Formula & Space group & Case & Theory & Computed band gap [eV] \\
\hline
(110)-oriented tetragonal Sr3BeN2O surface & P4/mmm & thickness t = 10.6 Å & HSE06 & 1.7 \\
tetragonal LaRuNiGa2 & P4/nmm & - & HSE06 & 0.0 \\
ZrRhCuSi2 & I-4m2 & (100) surface, 5.6 Å film & HSE06 & 0.0 \\
(10-10)-oriented rhombohedral BaAu2Sn surface & R-3m & thickness t = 8.2 Å & HSE06 & 0.0 \\
(100)-oriented tetragonal CaPdAuGa2 surface & P4/nmm & thickness t = 4.2 Å & HSE06 & 0.0 \\
RuNi & P3m1 & (11-20) surface, 7.9 Å film & HISS & 0.0 \\
(100)-oriented monoclinic Pd4AuIn surface & C2/m & thickness t = 8.4 Å & HSE06 & 0.0 \\
(100)-oriented tetragonal LaRhNiAl2 surface & P4/nmm & thickness t = 8.5 Å & HSEsol & 0.0 \\
(101)-oriented tetragonal Zr2Ta2Rh surface & I4/mmm & thickness t = 9.7 Å & PBEsol & 0.0 \\
Mg2ZnO3 & Cmmm & (010) surface, 6.4 Å film & N12-SX & 2.9 \\
(100)-oriented perovskite calcium hafnium sulfide surface & - & thickness t = 3.5 Å & HSE06 & 1.4 \\
(100)-oriented tetragonal PdGaAl surface & I4mm & thickness t = 6.7 Å & HISS & 0.0 \\